{"compound": "W3Cu", "space_group": "Pm-3m", "method": "WC", "density of states N(E) averaged over approximately EF ± 0.2 eV [states/eV per atom]": 0.534, "⟨vF⟩ [10⁵ m/s]": 6.325}